DFT results

With r2SCAN on HSE06 geometries, we obtain for Na on the Al site in AlN (charge +2, spin 1, about C3v symmetry, nucleus: N with 3 Al at 1.89 to 1.92 Å and 1 Na at 2.21 Å, with the most spin, mean of 3 alike) (remark: the ground state is unsure; may be spin-contaminated; in a test radical the isotropic part was over 25% off the all-electron value) a ¹⁴N isotropic hyperfine coupling constant of 20.7 MHz and a nitrogen-14 anisotropic hyperfine parameter (A∥ − a)/2 of 17.5 MHz.
Calculations on Y on the Hf site in zircon-type HfSiO4 (charge 0, spin 1/2, about C1 symmetry, nucleus: O with 1 Si at 1.60 Å, 1 Hf at 2.14 Å and 1 Y at 2.36 Å, 2.45 Å from the atom with the most spin) with hybrid DFT (HSE06) (remark: the defect's images may have set the spin's place) yield a ¹⁷O HFC principal value A_ii (lowest in magnitude) of 9.25 MHz, a ¹⁷O HFC principal value A_ii (second largest in magnitude) of 9.41 MHz, a largest-magnitude principal value of the ¹⁷O hyperfine tensor of -30.2 MHz and an A_iso^core(¹⁷O) of 11.0 MHz.
Calculations on a vacancy on the Al sublattice next to N on the O site in θ-Al2O3 (charge +1, spin 1/2, on the Al site with 4 O at a mean 1.77 Å and the O site with 3 Al at a mean 1.83 Å, about C1 symmetry, nucleus: O with 4 Al at 1.87 to 2.00 Å, 2.34 Å from the atom with the most spin) with hybrid DFT (HSE06) yield a p-projected spin magnetization within the atom's PAW sphere of 0.019 electrons.
With DFT-PBEsol, we obtain for the band of the Si-N stretch of NH2 bonded to Si (mixed with the motion of the slab's own bonds; 2 modes per cell) at the reacting site after the step N-H* + Ru(EtCp)(dmpd) → N-Ru(EtCp)* + Hdmpd (dmpd = 2,4-dimethylpentadienyl) on β-Si3N4(0001) surface terminated with 6.0 NH2 and 6.0 NH per nm² (1.5 nm² per periodic cell) (remark: not checked against measurements; the product may have lower forms) an integrated IR absorption intensity per cell, polarised along the surface normal of 13 km/mol.
Calculations on Nb on Si's site in 4H-SiC in P63mc (4H polytype, charge 0, spin 1/2, on the quasi-cubic site of Si, about C1 symmetry, nucleus: Si with 4 C at 1.85 to 1.89 Å, 3.16 Å from the atom with the most spin) with PBEsol on HSE06 geometries (remark: not fully relaxed; the isotropic part lacks core polarization) yield an isotropic part of the ²⁹Si hyperfine tensor of -59.4 MHz and an axial spin-dipolar term b of the ²⁹Si A-tensor (A∥ = a_iso + 2b) of -2.32 MHz.
With r2SCAN+rVV10, we obtain for a bilayer of GaSe-type Ga2SSe (S-Ga-Ga-Se from the bottom) sliding from AbbA BccB to AbbA CaaC stacking (stacking written from the bottom layer up, anion sites capitalized) (remark: not checked against measurements) a magnitude of the electrostatic potential step across a lone GaSe-type Ga2SSe layer on this lattice of 0.216 V, an electrostatic potential step change (top − bottom, in vacuum) of 23.2 mV, a 2D ferroelectric polarization (half the magnitude of the out-of-plane dipole change per area on switching) of 0.103 pC/m, an interlayer binding energy (in AbbA BccB stacking) of 15.10 meV/Å², a sliding barrier (out of AbbA BccB stacking) of 14.33 meV per unit cell and a sliding barrier per area (out of AbbA BccB stacking) of 1.232 meV/Å².
Calculations on a surface Zr atom (bonded to 6 O; 1.3 Å below the adsorbate-free surface's top heavy atom) beside the adsorbed product of the step O-H* + GaMe3 → O-GaMe2* + CH4 on surface-hydroxylated m-ZrO2(-111) (4.5 OH_br/nm²) (adsorbate coverage of 0.75 per nm²) with PBEsol ΔSCF on r2SCAN+rVV10 geometries (remark: its lab check passed, but had no case like this; the product may have lower forms; less sure for a transition metal in a compound) yield an E_B(Zr 3d5/2) − E_B(substrate Zr 3d5/2) of 0.35 eV.
Calculations on Li on the Si site in ZrSi2 in Cmcm (lowest of the nonequivalent sites, elemental-reference or zero-vacancy-energy bounds for the rich limits, equilibrium with other compounds disregarded) with RPBE on r2SCAN geometries (remark: not checked against measurements) yield a heat of solution of bulk lithium at the Zr-rich limit of -0.51 eV and a heat of solution of bulk lithium at the Si-rich limit of 0.32 eV.
Calculations on Y+V co-substituted HfO2 with the tetragonal P42/nmc structure (cation-site fractions: 6.25% Y, 6.25% V) (fully relaxed, single Hf28Y2V2O64 SQS) with DFT (r2SCAN) (remark: not checked against measurements; the tetragonal cell is distorted, and is tetragonal only on average) yield an average high-frequency dielectric constant ε_∞ of 4.80.
With DFT (r2SCAN), we obtain for dissolved Ir in HfC in Fm-3m (rich limits set by the pure elements or spontaneous vacancies, ignoring other compounds) (remark: not checked against measurements) an equilibrium interstitial diffusion activation energy Q in the Hf-rich limit, measured from its lowest-energy site of 6.07 eV and an equilibrium interstitial diffusion activation energy Q in the C-rich limit, measured from its lowest-energy site of 7.52 eV.
With PBEsol at r2SCAN's lattice, we obtain for P on S's site in zinc-blende ZnS in F-43m (charge +3, C1 symmetry, local vibrational mode: the highest of 4 found about its light atoms, mainly a stretch of S-P) (remark: the defect has a further local mode, which wasn't calculated; the cell may be too small) a harmonic frequency calculated in the 64-atom host supercell with one k-point of 430 cm^-1.
With DFT (r2SCAN), we obtain for an O atom (bonded to 1 In and 2 Ga; 2.77 Å from the defect) at an O vacancy (charge 0; the missing O was bonded to 3 In and 1 Ga; nearest metals Ga at 1.6 Å, In at 2.0 Å, In at 2.6 Å, In at 2.6 Å and In at 3.6 Å) in amorphous In-Ga-Zn oxide (In:Ga:Zn = 3:2:1) (remark: not checked against measurements; a learned potential made the glass; with the core hole its sign may differ) an initial-state contribution to the O 1s binding energy shift from the average over O atoms in the defect-free film of 0.05 eV and an initial-state ΔBE(O 1s) vs. the same atom without the defect of -0.12 eV.
Calculations on the gas-phase abstraction In(CH3)3 + NH2 → In(CH2)(CH3)2 + NH3 with ωB97X-D3(BJ) yield an entropy of the doublet transition state relative to the separated reactants at 298 K and 1 bar of -160.9 J/(mol K) and a ΔZPE‡ (doublet, relative to separated reactants) of 1.9 kJ mol⁻¹.
Calculations on vanadium on the La site in hexagonal La2O3 in P-3m1 (charge +1, spin 1/2, about Cs symmetry, nucleus: La with 7 O at 2.33 to 2.72 Å, 3.4 Å from the atom with the most spin, mean of 2 alike) with DD-PBE0 on HSE06 geometries (remark: hardly checked against measurements for such a metal; the isotropic part lacks core polarization) yield an isotropic HFCC for lanthanum-139 of 4.94 MHz and a b(¹³⁹La) (A∥ = a_iso + 2b) of 0.29 MHz.
Calculations on an O atom (bonded to 3 Ga; 3.53 Å from the defect) (the higher in coupling of 2 such) at interstitial H (charge -1; as a hydroxyl; nearest metals Ga at 2.4 Å, Ga at 2.6 Å, Ga at 2.7 Å, Zn at 3.0 Å and Ga at 3.2 Å) in amorphous Ga-Zn mixed oxide with a molar Ga-to-Zn ratio of 5:1 with LAK on r2SCAN geometries (remark: such values missed their lab check; a learned potential made the glass; metals trap two of the electrons) yield an oxygen-17 quadrupolar coupling C_Q of 6.23 MHz.
With RPBE//r2SCAN+rVV10, we obtain for the reaction N(g) → N(surface) on initially bare Mo(211), after adsorbing 2.1 N per nm² (0.97 nm² cell) (remark: r2SCAN+rVV10 missed its lab check; its electronic state is in doubt; r2SCAN+rVV10's magnetism here may be an artefact) a cumulative average reaction energy up to this coverage, starting from zero of -6.16 eV.
With B3LYP-D4/C-PCM, we obtain for TS1 of Sn-O bond cleavage in the SnO2 cluster model Sn(OH)F2-OSn(OH)3 by H2O2 in water, with the O-O bond of H2O2 retained (3 further explicit waters, etchant at 1 mol/L, a path on which the metal first binds the new group; at this point: Sn-O forms) a d(Sn–O) for the bond to the leaving group of 2.087 Å, an unsigned wavenumber of the imaginary mode of 76 cm^-1, an incipient Sn–O bond length of 3.282 Å and a bond angle between the attacking and departing groups of 75 °.
With ωB97M-V/C-PCM//B3LYP-D4, we obtain for HF attack on a GeH2(SiH3)-SiH3 cluster representing SiGe with Ge–Si bond rupture in aqueous medium (4 additional explicit water molecules, 1 M etchant, direct pathway without adduct formation) (remark: this method missed its lab check) a G(reactant complex) − G(separated reactants) at 25 °C of 35.7 kJ mol⁻¹, a free-energy barrier from the separated reactants at 25 °C for forming Ge–F and breaking Ge–Si with 4 H transfers of 182.5 kJ mol⁻¹ and a free energy of the product complex with respect to the isolated reactants at 25 °C of 21.4 kJ mol⁻¹.
With PBEsol on r2SCAN geometries, we obtain for B on Mo's site in amorphous Mo2C (mean over sites) (remark: not checked against measurements; a learned potential made the glass; sites were chosen for an easy hop of the host's atom) a migration energy for exchange with a neighbouring Mo vacancy of 1.07 eV.
With RPBE, we obtain for Zr diffusion along the coincidence interface of Rh(111) with O-terminated α-quartz SiO2(0001) (matched at 13:4 surface cells, rotated by 13.9°, SiO2 strained by -1.5% and -1.5%) (remark: the same calculation in r2SCAN missed its lab check; an idealized interface) an energy penalty for substitutional occupancy by Zr relative to its most stable state there of 0.00 eV.
Calculations on Al(CH3)2Cl/θ-CuAl2(001) (Al termination, I precoverage 6.8 nm⁻²) (slab cell with a surface area of 1.46 nm²) with RPBE//rev-vdW-DF2 (remark: the same calculation in rev-vdW-DF2 missed its lab check on clean surfaces; it binds differently on the clean surface) yield a weakening of adsorption relative to the clean surface (positive if weaker) of 0.65 eV.
Calculations on wurtzite CdSe (P63mc) with Br on 2.78% of the Se sites (4.9×10²⁰ cm⁻³) (periodic array of neutral dopants, at the undoped r2SCAN+rVV10 lattice, no spin-orbit coupling) with DFT (r2SCAN) (remark: not checked against measurements) yield an electron–dopant scattering potential (rms matrix element × cell volume) for states 0.45 Å⁻¹ apart and 0.98 eV from the band edge of 33 eV Å³.
With r2SCAN ΔSCF, we obtain for Zr on the Hf site next to F on the O site in m-HfO2 (charge +1, on the O site with 3 Hf at 2.04 to 2.14 Å, atom: F with 2 Hf at 2.15 to 2.18 Å, 1 Zr at 2.30 Å and 6 O at 2.50 to 2.78 Å, part of the defect) (remark: such values missed their lab check, which had only other elements) a F 1s XPS chemical shift vs. F on the O site (q = +1) of -0.04 eV, an initial-state term of ΔE_B(F 1s) (reference: F on the O site, defect charge +1) of -0.03 eV and a final-state contribution to the F 1s core-level shift relative to F on the O site in charge state +1 of -0.01 eV.
Calculations on Si on the Zn site in ZnTe (neutral, off-site Si, vacancy–interstitial-like, defect concentration 1×10²⁰ cm⁻³, 300 K, RTA) with HSE06 (partly with r2SCAN force constants) + T-matrix and Boltzmann transport (remark: the same calculation in r2SCAN missed its lab check) yield a phonon frequency at 50% cumulative lattice thermal conductivity of 0.88 THz and a cutoff phonon mean free path for 50% accumulation of κ_lat of 340 nm.
With hybrid DFT (HSE06), we obtain for Co on Ge's site in diamond-cubic Ge in Fd-3m (at the measured lattice, charge -2, spin 3/2, about Td symmetry, nucleus: Co with 4 Ge at 2.35 to 2.36 Å, part of the defect and with the most spin) (remark: transition-metal guests' couplings missed their lab check; the orbital term is left out, and may be large) a ⁵⁹Co principal hyperfine coupling constant (smallest in magnitude) of -59.2 MHz, an intermediate-magnitude principal value of the ⁵⁹Co hyperfine tensor of -59.2 MHz, a ⁵⁹Co principal hyperfine coupling constant of largest magnitude of -59.2 MHz and a ⁵⁹Co isotropic HFC constant (core-electron contribution) of -188 MHz.
Calculations on an O atom (bonded to 2 In and 1 Ga; 3.49 Å from the defect) at an O vacancy (charge 0; the missing O was bonded to 3 In; nearest metals In at 1.5 Å, In at 2.3 Å, In at 2.8 Å, In at 3.8 Å and In at 3.9 Å) in amorphous InGaZnO_x (In/Ga/Zn molar ratio 4/1/1) with LAK on r2SCAN geometries (remark: such values missed their lab check; a learned potential made the glass; includes a lasting rearrangement of the glass) yield an oxygen-17 quadrupolar coupling C_Q of 3.62 MHz.
Calculations on Al on Si's site next to a vacancy of O in α-quartz SiO2 in P3221 (net spin 1 μB at charge 0 and 0 μB at charge -1) with DD-r2SCAN + one-dimensional multiphonon theory with HSE06 coupling (remark: one charge is never the lowest (negative U); such values missed their lab check badly, and real capture can be far faster) yield a direct NMP electron capture cross section, 300 K, charge state 0 of 4.8e-22 cm².
With r2SCAN+rVV10, we obtain for one Fe adatom at the A step of Os(0001), the step with a square microfacet a nearest-neighbour distance to Os at the foot of the step of 2.48 Å, a QTAIM charge at the foot of the step of 0.52 e and a Hirshfeld local magnetic moment magnitude at the bottom of the step of 3.22 Bohr magnetons.
Calculations on the reaction Ru(MeCp)2* + H* → Ru(MeCp)* + MeCpH* on Ru(0001) precovered with 10.1 H per nm² (1.59 nm² cell, MeCpH: 1-methylcyclopentadiene) with harmonic transition-state theory on r2SCAN+rVV10//rev-vdW-DF2 (remark: the same calculation in rev-vdW-DF2 missed its lab check on clean surfaces' barriers; the search may have missed a lower arrangement of the layer; the path may rise further; only an estimate, as no saddle converged; may be too fast, as any rise to the separated fragments isn't counted) yield a log10 of the forward rate coefficient in s⁻¹ per surface site at 200 °C, for unit coverages of the reactants of 0.4, a log10 of the forward rate coefficient in s⁻¹ per surface site at 300 °C, for unit coverages of the reactants of 2.5 and a log10 of the forward rate coefficient in s⁻¹ per surface site at 400 °C, for unit coverages of the reactants of 4.0.
With DD-PBE0 on HSE06 geometries, we obtain for P on the N site next to Fe on the Ga site in GaN (charge 0, spin 5/2, about C3v symmetry, nucleus: P with 3 Ga at 2.22 Å and 1 Fe at 2.25 Å, part of the defect, 2.25 Å from the atom with the most spin) a Voronoi spin population of the atom of 0.191 electrons.
With hybrid DFT (HSE06), we obtain for interstitial Li next to substitutional Au in Si (charge +1, spin 3/2, about C3v symmetry, nucleus: Li with 9 Si at 2.45 to 2.77 Å and 1 Au at 2.47 Å, part of the defect, 2.47 Å from the atom with the most spin) (remark: the ground state is unsure) a ⁷Li isotropic hyperfine coupling constant of 4.89 MHz, an axial component b of the ⁷Li hyperfine tensor (A∥ = A_iso + 2b) of 0.51 MHz, a ⁷Li quadrupolar coupling constant C_Q of 0.09 MHz, a Voronoi spin population of the atom of 0.073 electrons, a s-orbital spin population in the atom's PAW sphere of 0.002 electrons and a p-projected spin magnetization within the atom's PAW sphere of 0.004 electrons.
Calculations on the conversion of [Zn(H2O)6]²⁺ to dissolved [Zn(C7H4O3)(H2O)4] in water with uptake of one C7H4O3²⁻ and loss of 2 H2O (ligand, in any protonation state: salicylate) with r2SCAN-D4/SMD//B3LYP-D4 with no outer waters (remark: the same calculation in ωB97M-V/SMD missed its lab check; the method's mean absolute error on like measurements is 10.1 log units) yield a log10 of the stability constant at 25 °C of 18.5.